Formula; Space group; Case; Theory; Minimum optical phonon frequency ω_min at the Γ point (imaginary modes negative) [1/cm]
eta-AuSn4; Ccce; +1.6% [100] uniaxial strain, lateral dimensions fixed; PBEsol; 30.21